Task: estimate the r²SCAN result for the (11-22) surface plane of hexagonal zirconium iridium carbide (Zr5Ir3C) (P63/mcm, No. 193).
Answer: E_vac − E_F 3.72 eV

Task: estimate the r²SCAN result for the (01-12) surface plane of rhombohedral aluminum rhodium oxide (AlRhO2) (R-3m, No. 166).
Answer: E_vac − E_F 4.57 eV

Task: estimate the r²SCAN result for the (100) surface plane of cubic calcium copper vanadium oxide (CaCu5V2O12) (Pn-3, No. 201).
Answer: E_vac − E_F 6.97 eV

Task: estimate the r²SCAN result for orthorhombic Sc-Ni-Cu compound ScNi3Cu2(221) surface (Cmmm, No. 65) (non-spin-polarized).
Answer: E_vac − E_F 4.22 eV

Q: What does GGA-PBEsol give for the (151) surface of ScTi2Al3 (Cmmm)?
A: The E_vac − E_F is 3.94 eV.

Task: estimate the r²SCAN result for the (112) surface of Zr2VAl3 (Cmcm).
Answer: E_vac − E_F 3.69 eV

Q: What does r²SCAN give for tetragonal Na-Tl compound Na14Tl(001) surface (P42/mnm, No. 136)?
A: The E_vac − E_F is 2.58 eV.

Task: estimate the r²SCAN result for the (001) surface of BaPdPt2 (C2/m).
Answer: E_vac − E_F 2.04 eV

Task: estimate the GGA-PBEsol result for the (001) surface plane of tetragonal yttrium titanium silicide (YTiSi) (P4/nmm, No. 129).
Answer: E_vac − E_F 2.95 eV

Task: estimate the r²SCAN result for the (10-10) surface of Mn2AlC (P63/mmc).
Answer: E_vac − E_F 4.44 eV

Q: What does r²SCAN give for monoclinic Ti-Pd compound Ti2Pd5(101) surface (C2/c, No. 15)?
A: The E_vac − E_F is 4.07 eV.

Task: estimate the r²SCAN result for the (0001) surface plane of rhombohedral hafnium lead carbide (Hf3Pb2C2) (R-3m, No. 166).
Answer: E_vac − E_F 4.82 eV